Calculated properties

* non-crystalline InGaZnO4 formed by cooling at 3 kelvin per picosecond, In atom (bonded to 5 O; to 4 O without the defect; 3.52 Å from the defect) at an O vacancy holding one H (charge -1; as H on metal; the missing O was bonded to 3 Ga; nearest metals Ga at 1.7 Å, Ga at 2.0 Å, Ga at 2.2 Å, Ga at 3.0 Å and Zn at 3.3 Å): r²SCAN (remark: not checked against measurements; a learned potential made the glass; metals trap two of the electrons, and in HSE06 such forms are almost never as stable as charge +1; without the cell's charged background, about 0.2 eV higher per unit of positive charge; with the core hole its sign may differ) In 1s XPS binding energy shift (initial-state approximation) referenced to the mean of all In sites in the defect-free film 0.39 eV, defect-induced initial-state shift in the In 1s binding energy of the same atom -0.28 eV
* In-Ga-O in the amorphous phase (In:Ga at. ratio 3:1), In atom (bonded to 6 O; 3.59 Å from the defect) at an O vacancy (charge +2; the missing O was bonded to 3 In; nearest metals In at 2.5 Å, In at 2.6 Å, In at 2.9 Å, Ga at 3.1 Å and In at 3.2 Å): r²SCAN (remark: not checked against measurements; a learned potential made the glass; includes a lasting rearrangement of the glass; without the cell's charged background, about 0.2 eV higher per unit of positive charge; with the core hole its sign may differ) In 1s XPS binding energy shift (initial-state approximation) referenced to the mean of all In sites in the defect-free film 0.15 eV, defect-induced initial-state shift in the In 1s binding energy of the same atom -0.02 eV
* amorphous In-Ga-Zn oxide (In:Ga:Zn = 3:1:2), In atom (bonded to 6 O; 3.68 Å from the defect) at interstitial H (charge -1; as a hydroxyl; nearest metals Ga at 2.3 Å, Zn at 2.6 Å, In at 2.7 Å, Ga at 2.8 Å and In at 2.8 Å): r²SCAN (remark: not checked against measurements; a learned potential made the glass; it may ionize in a larger cell; metals trap two of the electrons, and in HSE06 such forms are almost never as stable as charge +1; without the cell's charged background, about 0.2 eV higher per unit of positive charge; with the core hole its sign may differ) In 1s XPS binding energy shift (initial-state approximation) referenced to the mean of all In sites in the defect-free film -0.14 eV, defect-induced initial-state shift in the In 1s binding energy of the same atom -0.24 eV
* a-In–Ga–Zn–O with cation ratio In:Ga:Zn = 3:2:1, In atom (bonded to 5 O; 3.91 Å from the defect) at an O vacancy holding one H (charge -1; as H on metal; the missing O was bonded to 1 In and 2 Ga; nearest metals Ga at 1.8 Å, In at 2.4 Å, Ga at 2.8 Å, In at 3.4 Å and Ga at 3.5 Å): r²SCAN (remark: not checked against measurements; a learned potential made the glass; it may ionize in a larger cell; metals trap two of the electrons, and in HSE06 such forms are almost never as stable as charge +1; without the cell's charged background, about 0.2 eV higher per unit of positive charge; with the core hole its sign may differ) In 1s XPS binding energy shift (initial-state approximation) referenced to the mean of all In sites in the defect-free film 0.30 eV, defect-induced initial-state shift in the In 1s binding energy of the same atom -0.29 eV
* amorphous In-Ga-Zn oxide (In:Ga:Zn = 2:1:3), In atom (bonded to 5 O; 2.70 Å from the defect) at interstitial H (charge -1; as a hydroxyl; nearest metals Zn at 2.1 Å, Zn at 2.3 Å, Zn at 2.4 Å, In at 2.5 Å and In at 2.7 Å): r²SCAN (remark: not checked against measurements; a learned potential made the glass; the structure isn't a minimum in HSE06; metals trap two of the electrons, and in HSE06 such forms are almost never as stable as charge +1; includes a lasting rearrangement of the glass; without the cell's charged background, about 0.2 eV higher per unit of positive charge; with the core hole its sign may differ) In 1s XPS binding energy shift (initial-state approximation) referenced to the mean of all In sites in the defect-free film -0.04 eV, defect-induced initial-state shift in the In 1s binding energy of the same atom -0.14 eV
* In-Ga-O in the amorphous phase (In:Ga at. ratio 2:1), In atom (bonded to 6 O; 3.63 Å from the defect) at interstitial H (charge +1; as a hydroxyl; nearest metals In at 2.5 Å, In at 2.6 Å, Ga at 2.6 Å, In at 3.0 Å and In at 3.3 Å): r²SCAN (remark: not checked against measurements; a learned potential made the glass; without the cell's charged background, about 0.2 eV higher per unit of positive charge; with the core hole its sign may differ) In 1s XPS binding energy shift (initial-state approximation) referenced to the mean of all In sites in the defect-free film -0.09 eV, defect-induced initial-state shift in the In 1s binding energy of the same atom 0.00 eV
* amorphous-phase In2O3, In atom (bonded to 4 O and 1 H; to 5 O without the defect; 2.04 Å from the defect) at an O vacancy holding two H (charge 0; as two H on metals; the missing O was bonded to 3 In; nearest metals In at 2.2 Å, In at 2.3 Å, In at 2.4 Å, In at 3.2 Å and In at 3.2 Å): r²SCAN (remark: not checked against measurements; a learned potential made the glass; with the core hole its sign may differ) In 1s XPS binding energy shift (initial-state approximation) referenced to the mean of all In sites in the defect-free film 0.20 eV, defect-induced initial-state shift in the In 1s binding energy of the same atom -0.14 eV
* In-Ga-O in the amorphous phase (In:Ga at. ratio 1:2), In atom (bonded to 6 O; to 7 O without the defect; 2.45 Å from the defect) at an O vacancy (charge +2; the missing O was bonded to 2 In and 2 Ga; nearest metals In at 2.0 Å, Ga at 2.3 Å, Ga at 2.4 Å, In at 2.5 Å and In at 3.5 Å): r²SCAN (remark: not checked against measurements; a learned potential made the glass; without the cell's charged background, about 0.2 eV higher per unit of positive charge; with the core hole its sign may differ) In 1s XPS binding energy shift (initial-state approximation) referenced to the mean of all In sites in the defect-free film 0.14 eV, defect-induced initial-state shift in the In 1s binding energy of the same atom 0.16 eV
* In-Zn-O in the amorphous phase (In:Zn at. ratio 2:1), In atom (bonded to 6 O; 2.75 Å from the defect) at interstitial H (charge +1; as a hydroxyl; nearest metals Zn at 2.4 Å, Zn at 2.5 Å, Zn at 2.5 Å, In at 2.8 Å and Zn at 2.9 Å): r²SCAN (remark: not checked against measurements; a learned potential made the glass; without the cell's charged background, about 0.2 eV higher per unit of positive charge; with the core hole its sign may differ) In 1s XPS binding energy shift (initial-state approximation) referenced to the mean of all In sites in the defect-free film -0.16 eV, defect-induced initial-state shift in the In 1s binding energy of the same atom 0.35 eV
* a-In–Ga–Zn–O with cation ratio In:Ga:Zn = 1:2:1, In atom (bonded to 6 O; 3.34 Å from the defect) at interstitial H (charge -1; as H on metal; nearest metals Zn at 1.6 Å, Zn at 1.8 Å, Zn at 2.9 Å, In at 3.3 Å and Ga at 3.5 Å): r²SCAN (remark: not checked against measurements; a learned potential made the glass; usually not the lowest form at this charge; includes a lasting rearrangement of the glass; without the cell's charged background, about 0.2 eV higher per unit of positive charge; with the core hole its sign may differ) In 1s XPS binding energy shift (initial-state approximation) referenced to the mean of all In sites in the defect-free film 0.23 eV, defect-induced initial-state shift in the In 1s binding energy of the same atom 0.00 eV
* In-Zn-O in the amorphous phase (In:Zn at. ratio 5:1), In atom (bonded to 6 O; to 7 O without the defect; 3.42 Å from the defect) at an O vacancy holding one H (charge +1; as H on metal; the missing O was bonded to 3 In and 1 Zn; nearest metals In at 1.8 Å, In at 2.0 Å, Zn at 2.2 Å, In at 2.4 Å and In at 3.4 Å): r²SCAN (remark: not checked against measurements; a learned potential made the glass; includes a lasting rearrangement of the glass; without the cell's charged background, about 0.2 eV higher per unit of positive charge; with the core hole its sign may differ) In 1s XPS binding energy shift (initial-state approximation) referenced to the mean of all In sites in the defect-free film 0.25 eV, defect-induced initial-state shift in the In 1s binding energy of the same atom 0.00 eV
* In-Ga-O in the amorphous phase (In:Ga at. ratio 1:1), In atom (neighbours O at 2.07, 2.08, 2.08, 2.17 and 2.17 Å; nearest metal Ga at 3.08 Å), defect-free, melt-quenched sample 6: r²SCAN (remark: not checked against measurements; a learned potential made the glass) In 1s XPS binding energy shift (initial-state approximation) referenced to the mean of all In sites in the defect-free film 0.09 eV
* a-In–Ga–Zn–O with cation ratio In:Ga:Zn = 1:3:6, In atom (bonded to 5 O; 3.66 Å from the defect) at an O vacancy with one H 2.9 Å away (charge -1; as H on metal; the missing O was bonded to 1 Ga and 3 Zn; the metals nearest to the vacant site are Zn at 1.7 Å, Ga at 1.7 Å, Zn at 1.7 Å, Zn at 2.6 Å and Zn at 2.9 Å): r²SCAN (remark: not checked against measurements; a learned potential made the glass; metals trap two of the electrons, and in HSE06 such forms are almost never as stable as charge +1; without the cell's charged background, about 0.2 eV higher per unit of positive charge; with the core hole its sign may differ) In 1s XPS binding energy shift (initial-state approximation) referenced to the mean of all In sites in the defect-free film 0.30 eV, defect-induced initial-state shift in the In 1s binding energy of the same atom -0.07 eV
* In-Zn-O in the amorphous phase (In:Zn at. ratio 1:2), In atom (with a share of the trapped electrons; neighbours O at 2.22, 2.23 and 2.26 Å; nearest metal Zn at 2.87 Å; 4.03 Å from the defect) at an O vacancy holding one H (charge -1; as H on metal; the missing O was bonded to 4 Zn; nearest metals Zn at 1.7 Å, Zn at 1.8 Å, Zn at 2.3 Å, Zn at 3.2 Å and Zn at 3.4 Å): r²SCAN (remark: not checked against measurements; a learned potential made the glass; it may ionize in a larger cell; metals trap two of the electrons, and in HSE06 such forms are almost never as stable as charge +1; includes a lasting rearrangement of the glass; without the cell's charged background, about 0.2 eV higher per unit of positive charge; with the core hole its sign may differ) In 1s XPS binding energy shift (initial-state approximation) referenced to the mean of all In sites in the defect-free film 0.40 eV, defect-induced initial-state shift in the In 1s binding energy of the same atom 0.43 eV
* a-In–Ga–Zn–O with cation ratio In:Ga:Zn = 10:1:1, In atom (bonded to 6 O; 3.35 Å from the defect) at an O vacancy with one H 2.1 Å away (charge -1; as H on metal; the missing O was bonded to 3 In and 1 Zn; the metals nearest to the vacant site are In at 1.6 Å, In at 1.8 Å, Zn at 2.4 Å, In at 2.8 Å and In at 3.5 Å): r²SCAN (remark: not checked against measurements; a learned potential made the glass; it may ionize in a larger cell; metals trap two of the electrons, and in HSE06 such forms are almost never as stable as charge +1; without the cell's charged background, about 0.2 eV higher per unit of positive charge; with the core hole its sign may differ) In 1s XPS binding energy shift (initial-state approximation) referenced to the mean of all In sites in the defect-free film 0.01 eV, defect-induced initial-state shift in the In 1s binding energy of the same atom 0.06 eV